| compound | case | theory | result |
|---|---|---|---|
| gaseous LuBr3 | name: lutetium tribromide | ωB97M-V//ωB97X-D3(BJ) | Lu 6s weight in the excess-electron MO of the relaxed anion 47 %; Lu 5d weight in the excess-electron MO of the relaxed anion 23 %; Br 4p weight in the excess-electron MO of the relaxed anion 6 %; residual weight of the relaxed anion's extra-electron orbital after projecting out the occupied free-atom shells 23 %; root-mean-square (RMS) radius of the orbital occupied by the extra electron in the geometry-optimized anion 2.1 Å |
| gaseous LuI3 | name: lutetium triiodide | ωB97M-V//ωB97X-D3(BJ) | Lu 6s weight in the excess-electron MO of the relaxed anion 41 %; Lu 5d weight in the excess-electron MO of the relaxed anion 29 %; I 5p weight in the excess-electron MO of the relaxed anion 6 %; residual weight of the relaxed anion's extra-electron orbital after projecting out the occupied free-atom shells 23 %; root-mean-square (RMS) radius of the orbital occupied by the extra electron in the geometry-optimized anion 2.1 Å |
| gaseous LuCl2 | name: lutetium dichloride | ωB97M-V//ωB97X-D3(BJ) | Lu 6s weight in the excess-electron MO of the relaxed anion 72 %; Lu 5d weight in the excess-electron MO of the relaxed anion 16 %; residual weight of the relaxed anion's extra-electron orbital after projecting out the occupied free-atom shells 9 %; root-mean-square (RMS) radius of the orbital occupied by the extra electron in the geometry-optimized anion 2.3 Å |
| gaseous LuMe3 | name: trimethyllutetium | ωB97M-V//ωB97X-D3(BJ) | Lu 6s weight in the excess-electron MO of the relaxed anion 35 %; Lu 5d weight in the excess-electron MO of the relaxed anion 15 %; C 2p weight in the excess-electron MO of the relaxed anion 7 %; C 2s weight in the excess-electron MO of the relaxed anion 4 %; residual weight of the relaxed anion's extra-electron orbital after projecting out the occupied free-atom shells 39 %; root-mean-square (RMS) radius of the orbital occupied by the extra electron in the geometry-optimized anion 2.8 Å |
| gaseous LuF3 | name: lutetium trifluoride | ωB97M-V//ωB97X-D3(BJ) | Lu 6s weight in the excess-electron MO of the relaxed anion 52 %; Lu 5d weight in the excess-electron MO of the relaxed anion 12 %; residual weight of the relaxed anion's extra-electron orbital after projecting out the occupied free-atom shells 32 %; root-mean-square (RMS) radius of the orbital occupied by the extra electron in the geometry-optimized anion 2.4 Å |
| gaseous LuH2 | name: lutetium dihydride | ωB97M-V//ωB97X-D3(BJ) | Lu 6s weight in the excess-electron MO of the relaxed anion 47 %; H 1s weight in the excess-electron MO of the relaxed anion 17 %; Lu 5d weight in the excess-electron MO of the relaxed anion 11 %; residual weight of the relaxed anion's extra-electron orbital after projecting out the occupied free-atom shells 25 %; root-mean-square (RMS) radius of the orbital occupied by the extra electron in the geometry-optimized anion 2.5 Å |
| gaseous LuF2 | name: lutetium difluoride | ωB97M-V//ωB97X-D3(BJ) | Lu 6s weight in the excess-electron MO of the relaxed anion 75 %; Lu 5d weight in the excess-electron MO of the relaxed anion 6 %; residual weight of the relaxed anion's extra-electron orbital after projecting out the occupied free-atom shells 16 %; root-mean-square (RMS) radius of the orbital occupied by the extra electron in the geometry-optimized anion 2.4 Å |